Computed values

* 1T-HfS2, In on the Hf site: HSE06 shortest In–S bond length, q = -1 2.61 angstrom, magnitude of the In displacement from its lattice site for defect charge -1 0.00 angstrom
* gadolinium-doped wurtzite AlN (33.3% of cation sites), (0001) film, -1% biaxial strain, one Al32Gd16N48 SQS: r²SCAN (remark: not checked against measurements) static dielectric constant perpendicular to c at fixed strain 10.82, ε33^S (static) 13.28
* reaction Ir(CH2CHCHCH2)(Cp)* → Ir(CH2CHCHCH2)* + (Cp)* on Ir(211): r2SCAN+rVV10//rev-vdW-DF2 (remark: the same calculation in rev-vdW-DF2 missed its lab check; the saddle has no imaginary mode on a rigid slab; the barrier may be far too high, as the path may not begin at the reactant's lowest pose; DFT didn't follow the whole path) energy barrier for the surface reaction from the adsorbed initial state 1.03 eV, apparent activation barrier, referenced to the gas-phase reactant -4.07 eV
* beta-Si3N4, As on the Si site, charge -2, spin 1/2, about C1 symmetry, nucleus: As with 2 N at 1.88 to 1.91 Å, part of the defect and with the most spin: PBEsol on HSE06 geometries (remark: this charge is never the stable one; the isotropic part lacks core polarization; in a test radical the isotropic part was over 25% off the all-electron value) ⁷⁵As isotropic hyperfine coupling constant a_iso 60.1 MHz, ⁷⁵As dipolar hyperfine coupling A_dip (A∥ = A_iso + 2A_dip) 223 MHz
* InGaZnO4 (amorphous, quench rate = 3 K/ps), O atom (bonded to 1 In, 1 Ga and 1 Zn; to 1 In, 1 Ga and 2 Zn without the defect; 2.85 Å from the defect) at an O vacancy holding one H (charge -1; as H on metal; the missing O was bonded to 1 In, 1 Ga and 2 Zn; nearest metals Ga at 1.2 Å, Ga at 1.7 Å, Ga at 2.8 Å, Zn at 3.0 Å and In at 3.3 Å): LAK on r2SCAN geometries (remark: such values missed their lab check; a learned potential made the glass; it may ionize in a larger cell; metals trap two of the electrons, and in HSE06 such forms are almost never as stable as charge +1) ¹⁷O QCC (C_Q) 3.60 MHz
* single gas-phase pair of neutral Al and Se atoms, lowest-energy state found, with respect to the isolated atoms: scalar-relativistic LDA (remark: not checked against measurements) interatomic potential energy U(r) at r = 1.2 Å 31.61 eV, interatomic potential energy U(r) at r = 1.3 Å 19.84 eV, interatomic potential energy U(r) at r = 1.4 Å 11.46 eV, interatomic potential energy U(r) at r = 1.5 Å 5.570 eV, interatomic potential energy U(r) at r = 1.6 Å 1.533 eV, interatomic potential energy U(r) at r = 1.8 Å -2.851 eV
* single gas-phase pair of neutral B and Ar atoms, lowest-energy electronic state found: scalar-relativistic r2SCAN HOMO eigenvalue at an interatomic distance of 0.07 Å -3.37 eV, HOMO eigenvalue at an interatomic distance of 0.1 Å -3.15 eV, HOMO eigenvalue at an interatomic distance of 0.125 Å -3.10 eV, HOMO eigenvalue at an interatomic distance of 0.15 Å -3.10 eV, HOMO eigenvalue at an interatomic distance of 0.2 Å -3.08 eV, HOMO eigenvalue at an interatomic distance of 0.25 Å -3.02 eV
* SiC (polytype 4H, P63mc) with 7.6×10²⁰ cm⁻³ of B impurities at 1.56% occupancy of the Si sublattice, neutral dopant in a periodic supercell, hexagonal site with 4 C neighbors, undoped r2SCAN lattice parameters, 3m site symmetry, without SOC: HSE06 on r2SCAN geometries (remark: not checked against measurements; another form is close in energy, and other methods may prefer it) EV(doped) − EV(undoped) with the host cores aligned 0.144 eV, unfolded weight at the valence band edge Ev 94 %, B contribution to the valence band maximum 1.2 %, change in CBM energy due to doping, with the host atom cores as reference 0.066 eV, retained spectral weight at the conduction band minimum (CBM) 99 %, boron character of the conduction band edge 0.1 %
* O interstitial in amorphous In-Ga-Zn-O (In:Ga:Zn = 3:1:2), peroxide-type site, coordination in charge state 0: O_a (Zn 2.16 Å, In 2.21 Å, In 2.40 Å), O_b (In 2.12 Å, In 2.25 Å): HSE06 (relaxed in HSE06) (remark: a learned potential made the glass; not checked against measurements, and a related check on crystals missed; the RPA puts such levels lower in energy; one site in one model; includes a lasting rearrangement of the glass) E_CBM - E(0/2-) 0.90 eV
* SiO2(101) (α-cristobalite, single SiOH: 4.9 nm⁻²), O atom (in C2H8HfInO3; bonded to H, Hf and In) of the adsorbed product of the step Hf-O-H* + InMe3 → Hf-O-InMe2* + CH4 (earlier: HfCl4 binds at O-H and loses Cl as HCl, then H2O replaces the grafted group's Cl with OH, releasing HCl (three times)), surface coverage 0.61 nm⁻²: r2SCAN ΔSCF on r2SCAN+rVV10 geometries (remark: not checked against measurements; the product may have lower forms) shift in O 1s core ionisation energy relative to oxygen attached to 2 H in H2O gas -1.79 eV, initial-state O 1s chemical shift referenced to O bonded to 2 H atoms in the free H2O molecule 0.77 eV, final-state term of ΔBE(O 1s) vs. gas-phase H2O (reference O bonded to 2 H) -2.56 eV
* CsCl-type NiAl Σ3 (112)[1-10] symmetric tilt boundary with Si replacing Al, solute coverage of 4.98 nm⁻²: r2SCAN + Landauer transport (remark: this method missed its lab check on pure metals' clean boundaries; may not be converged) solute-induced increase in specific grain boundary resistance 0.096 fΩ m², ASR (area-specific resistance) 0.387 fΩ m², ⟨R⟩, average electron reflection probability 28.8 %, Landauer conductance divided by cross-sectional area 0.7447 ×10¹⁵ S/m²
* wz-GaN:Mg,Ge with 4.17% Mg and 4.17% Ge as percentages of all cation sites, unstressed, disorder represented by a single Ga44Mg2Ge2N48 quasirandom cell: r2SCAN+rVV10 effective number of nearest neighbors of N 4.0, mean bond length at N sites 1.943 angstrom
* Si(100)-(2×1):OH,H with one OH and one H per dimer and the OH groups aligned along one side of the row, reaction O-H* + HfCl4 → O-HfCl3* + HCl (first ligand exchange), 1.18 nm² supercell: r2SCAN+rVV10 (remark: this method missed its lab check on barriers) ΔE‡ (from the adsorbed state) 0.72 eV, ΔETS with reactants at infinite separation as reference -0.51 eV, reverse reaction barrier relative to the adsorbed product state 0.25 eV, max(Ej − Ei) over all states i and later states j of the reaction path, including the desorbed state 0.76 eV
* hydrogen interstitial (H_i) in amorphous Ga2O3, S4 (180-atom structural model): HSE06 (relaxed in HSE06) + transition-state theory with r2SCAN prefactors (remark: a learned potential made the glass; the activation energy is too high, to judge by measurements) common logarithm of the defect's diffusion coefficient in cm² s⁻¹, charge state +1, 100 °C -17.1, common logarithm of the defect's diffusion coefficient in cm² s⁻¹, charge state +1, 200 °C -14.0, common logarithm of the defect's diffusion coefficient in cm² s⁻¹, charge state +1, 300 °C -11.9, common logarithm of the defect's diffusion coefficient in cm² s⁻¹, charge state +1, 400 °C -10.5
* SiC in F-43m, S on C's site at the extrinsic stacking fault on (111), charge 0: PBEsol on r2SCAN geometries (remark: not checked against measurements; the charge may not stay on the guest) segregation energy at the site closest to the fault plane (negative = bound) 0.749 eV, minimum segregation energy among sites near the fault, negative if attractive 0.504 eV
* single gas-phase pair of neutral Ne and Ag atoms, lowest-energy state found, with respect to the isolated atoms: scalar-relativistic CCSD(T) (remark: not checked against measurements) interatomic potential energy U(r) at r = 1.1 Å 51.23 eV, interatomic potential energy U(r) at r = 1.2 Å 32.64 eV, interatomic potential energy U(r) at r = 1.3 Å 20.76 eV, interatomic potential energy U(r) at r = 1.4 Å 13.26 eV, interatomic potential energy U(r) at r = 1.5 Å 8.539 eV, interatomic potential energy U(r) at r = 1.6 Å 5.561 eV
* Sc:Hf0.5Zr0.5O2, monoclinic P21/c, with Sc on 6.25% of cation sites, compensating V_O on 1.56% and uncompensated V_O on 3.12% of O sites, unstressed, disorder represented by a single Hf15Zr15Sc2O61 quasirandom cell: LDA (remark: not checked against measurements) energy relative to the polar orthorhombic Pca2_1 phase -30.1 meV per formula unit
* α-Al2O3(0001), hydroxylated, 15.3 bridging OH groups/nm², reaction O-H* + O-Hf(NEtMe)3* → (O)2Hf(NEtMe)2* + HNEtMe (later ligand exchange; following O-H* + Hf(NEtMe)4 → O-Hf(NEtMe)3* + HNEtMe; the grafted Hf is bonded to one O and two OH of the surface), 1.37 nm² supercell: ωB97M-V//r2SCAN+rVV10 (remark: not checked against measurements) energy of reaction to the separated products 0.85 eV, best-site reaction energy, products separated 0.29 eV, ΔEr to the adsorbed product state, prior to desorption -0.23 eV, desorption energy of the volatile product 1.08 eV
* monolayer GaSe-type AlS on a polar monolayer of CuInP2S6, √3×√3 on 1×1 cells, rotated by 30°, the polar layer strained to fit, the polar layer's dipole towards GaSe-type AlS, which lies on its side with the Cu: r2SCAN+rVV10 (remark: not checked against measurements) interlayer binding energy per unit area 16.49 meV Å⁻², interlayer separation measured between the facing planes of atoms 3.220 angstrom, out-of-plane electrostatic potential difference Δφ, vacuum above minus below 0.581 V, electron transfer from the polar layer to GaSe-type AlS -1.16 ×10¹² cm⁻²
* the reaction IrCp(CO)* → Ir(CO)* + (Cp)* on Si-terminated IrSi(011) (axes b < a < c): harmonic transition-state theory on r2SCAN+rVV10//rev-vdW-DF2 (remark: the same calculation in rev-vdW-DF2 missed its lab check on barriers) 200 °C forward rate constant, log10(k/s⁻¹) 11.0, 300 °C forward rate constant, log10(k/s⁻¹) 11.3, 400 °C forward rate constant, log10(k/s⁻¹) 11.6, log₁₀(k_−1/s⁻¹), reverse step, per site with θ = 1 for each reacting adsorbate, T = 300 °C 9.2
* cubic In2O3, Ni on the In site, In site, CN = 6 (O), d_avg = 2.18 Å, M = 1 μB (q = 0), 2 μB (q = -1): r2SCAN + one-dimensional multiphonon theory with HSE06 coupling (remark: the host also self-traps holes; from an extrapolated curve; near or past the s-wave limit, so it only shows fast capture; such values missed their lab check badly, and real capture can be far faster) direct multiphonon hole capture cross-section at 300 K, charge state -1 1.6e-14 cm²
* methyl-terminated OSG (SiCOH) with Me/Si ≈ 0.67 (Si27C18O45H54 cell), reaction Si-O + HBr → Si-Br + H-O of one molecule with one Si-O bond, scission of a representative 1.61 Å bond, with 4 O around the attacked silicon and 2 Si subtending 145° at the leaving oxygen: transition-state theory on r2SCAN+rVV10 (remark: not checked against measurements; the glass is a bond-switching model; may be several orders of magnitude too high; rough, as the saddle's unstable mode wasn't resolved; no tunnelling or back reaction) intrinsic rate constant at 25 °C with the molecule in place at the bond (log10 of the value in s⁻¹) -18.2, log₁₀ of the pseudo-first-order rate constant per bond in s⁻¹, in equilibrium with gas at 1 bar and 25 °C -18.8
* ZrO2 in the polar orthorhombic Pca2_1 phase, stress-free, uniform polarization reversal with oxygen crossing the cation planes, through Pbcm: HSE06 on r2SCAN+rVV10 geometries calculated VBM–CBM gap (at the transition state) 5.52 eV
* gaseous CoI(CO)⁻, doublet, anion of: carbonyliodocobalt: ωB97X-D3(BJ) ZPVE 0.236 eV, lowest vibrational frequency in the harmonic approximation 71 1/cm, max. harmonic vib. freq. 1967 1/cm